trigonal Sn₂GeSe₆ [P3̄1m], nanosheet, layer count 2 / HSE06@PBE / calculated minimum vertical band gap 1.147 eV
monoclinic Ge₅SSeTe₃ [Cm] / PBE0@PBE / calculated minimum vertical band gap 1.491 eV